DFT results

* VGe2 [Fddd]: PET-OMAD-S (machine-learned potential) cell volume per atom 14.2 Å³ per atom